Li and B co-doped wurtzite ZnO (25% and 25% of cation sites, respectively), zero stress, single Zn$_{24}$Li$_{12}$B$_{12}$O$_{48}$ SQS, monodomain state | HSE06 hybrid DFT (remark: not checked against measurements) | piezoelectric constant e33 0.63 C/m² | piezoelectric constant e31 -0.54 C/m² | piezoelectric constant e15 -0.29 C/m² | piezoelectric constant e31,f of a clamped film -0.83 C/m²